Compound & Symmetry & Case & Method & Lowest zone-centre optic mode frequency (negative when imaginary) [cm-1] \\
\hline
orthorhombic ordered Ta$_{0.25}$Nb$_{0.75}$N & Pmmm & - & MACE-MPA-0 (machine-learned potential) & -162.5 \\
LaPt2Zn & P63/mmc & - & MACE-MPA-0 (machine-learned potential) & 27.03 \\
HgZn3S4 & P3m1 & +1.5% biaxial strain in the (0001) plane, other dimensions held & DFT (PBE) & 32.62 \\
rhombohedral AlNb$_{4}$N$_{5}$ & R$\bar{3}$m & - & MACE-MPA-0 (machine-learned potential) & 58.18 \\
cubic AlSb & - & ε$_{biax}$ = +3% in the (001) plane & r2SCAN meta-GGA & 301.3 \\
tetragonal Al$_{2}$NiCo & P4/mmm & at 1.5 gigapascals & EAM (force field) & 174.2 \\
trigonal InBNP & P3m1 & ε$_{biax}$ = -2.4% in the (0001) plane & DFT (PBEsol) & 126.2 \\
orthorhombic ZrPbO$_{3}$ & Amm2 & ε$_{biax}$ = -1.5% in the (100) plane & PET-MAD-S 1.6 (machine-learned potential) & -86.51 \\